Computed values

Li substituting for In in bixbyite In2O3 (In(C2) site, q = -2) was studied in r2SCAN (remark: rough, as an atom is too loosely held to be harmonic), where its stretching force constant between Li and O (the 2 nearest O) equals 0.4 eV/Å², its stretching force constant between Li and O (the 3rd to 4th nearest O) equals -0.9 eV/Å² and its stretching force constant between Li and O (the 5th to 6th nearest O) equals -0.9 eV/Å².